DFT results

With HSE06, we obtain for Sr2Hg2InGa5 (C2) a density of states within about 0.2 eV of the Fermi level of 0.238 states/eV per atom.
With PBEsol, we obtain for YPdHg (P-62m) (on the lattice of YPdTl) a density of states within about 0.2 eV of the Fermi level of 0.756 states/eV per atom.
With PBEsol+SOC, we obtain for SmCoSi (P4/nmm) (P = 9 GPa) a density of states within about 0.2 eV of the Fermi level of 2.854 states/eV per atom, a largest spin moment on one atom of 5.382 μB and a largest orbital moment on one atom, in size of 1.610 μB.
Calculations on Sc3Ni (Cmcm) (-4.5% biaxial strain in the (001) plane, other dimensions held) with r2SCAN yield a density of states within about 0.2 eV of the Fermi level of 1.113 states/eV per atom, an energy relative to the unstrained cell of 46.64 meV/atom and a mean in-plane stress, positive in tension of -8.505 GPa.
Calculations on VMn2Ge (P4/mmm) (ε_biax = -1.2% in the (100) plane) with AM05 yield a density of states within about 0.2 eV of the Fermi level of 0.792 states/eV per atom, a mean Fermi velocity of 2.321 10⁵ m/s, a spin polarisation near the Fermi level of -61.47 % and a largest spin moment on one atom of 0.581 μB.
With r2SCAN-L, we obtain for Cr6GaGe (Pm-3) (ε_biax = +1.2% in the (001) plane) a density of states within about 0.2 eV of the Fermi level of 0.795 states/eV per atom.
Calculations on Zr2VRh3 (Immm) with PBEsol yield a density of states within about 0.2 eV of the Fermi level of 0.937 states/eV per atom.
With HSE03, we obtain for Heusler Ni2CuSn (ε_[110] = +3%, uniaxial) a density of states within about 0.2 eV of the Fermi level of 0.413 states/eV per atom, a mean Fermi velocity of 8.059 10⁵ m/s, an energy relative to the unstrained cell of 2.681 meV/atom and a uniaxial stress, positive in tension of 1.782 GPa.
With r2SCAN, we obtain for PdCuAuIn (Pmmm) (P = 1.5 GPa) a density of states within about 0.2 eV of the Fermi level of 0.365 states/eV per atom and a mean Fermi velocity of 7.817 10⁵ m/s.
With PBEsol, we obtain for Ca3Mg (Cmcm) a density of states within about 0.2 eV of the Fermi level of 1.236 states/eV per atom.
With r2SCAN, we obtain for CoRuAs (F-43m) a density of states within about 0.2 eV of the Fermi level of 1.213 states/eV per atom, a mean Fermi velocity of 3.692 10⁵ m/s, a spin polarisation near the Fermi level of -51.09 %, a shear modulus (Hill average) of 46.19 GPa, a Young's modulus (Hill average) of 128.6 GPa and an elastic constant C11 of 290.4 GPa.
Calculations on Sc2Bi2TeSe (P4mm) (+2% biaxial strain in the (100) plane) with LDA yield a density of states within about 0.2 eV of the Fermi level of 0.159 states/eV per atom.
With HSE06, we obtain for Ag2CuIn2 (I4/mmm) a density of states within about 0.2 eV of the Fermi level of 0.278 states/eV per atom.
With r2SCAN+SOC, we obtain for CrNbF6 (P4/mmm) (FM) a density of states within about 0.2 eV of the Fermi level of 0.334 states/eV per atom, a largest spin moment on one atom of 3.121 μB and a largest orbital moment on one atom, in size of 0.082 μB.
With r2SCAN, we obtain for PdCo2Pt5Ni2 (P2/m) (+2% uniaxial deformation along [100], cell otherwise fixed) a density of states within about 0.2 eV of the Fermi level of 0.832 states/eV per atom, a spin polarisation near the Fermi level of -50.64 %, a largest spin moment on one atom of 2.241 μB, an energy relative to the unstrained cell of 5.770 meV/atom and a uniaxial stress, positive in tension of 6.589 GPa.
With r2SCAN, we obtain for CuGeAsSe (R3m) a density of states within about 0.2 eV of the Fermi level of 0.133 states/eV per atom.
Calculations on Hf4NbC3N2 (R-3m) with r2SCAN yield a density of states within about 0.2 eV of the Fermi level of 0.209 states/eV per atom.
With r2SCAN, we obtain for Ca3CuN2O (P4/mmm) a density of states within about 0.2 eV of the Fermi level of 0.541 states/eV per atom.
Calculations on Nb2Pt (P4/nmm) with optPBE-vdW yield a density of states within about 0.2 eV of the Fermi level of 0.858 states/eV per atom.
Calculations on PtPd3P (C2/m) (ε_biax = +2% in the (001) plane) with mBEEF yield a density of states within about 0.2 eV of the Fermi level of 0.413 states/eV per atom, an energy relative to the unstrained cell of 12.50 meV/atom and a mean in-plane stress, positive in tension of 6.254 GPa.
With BEEF-vdW, we obtain for LaCu2Ga (P63/mmc) (remark: doubtful) a density of states within about 0.2 eV of the Fermi level of 0.925 states/eV per atom.
With LDA, we obtain for TiBrI2 (Ama2) (remark: doubtful: the k-mesh, or the interpolation on it, may be too coarse) a density of states within about 0.2 eV of the Fermi level of 1.149 states/eV per atom, a spin polarisation near the Fermi level of 83.20 % and a largest spin moment on one atom of 0.531 μB.
With LAK, we obtain for RhPdAs (P4/nmm) a density of states within about 0.2 eV of the Fermi level of 0.147 states/eV per atom.
With MS2, we obtain for Nb3Al2 (P4/mbm) (P = 5 GPa) a density of states within about 0.2 eV of the Fermi level of 0.382 states/eV per atom.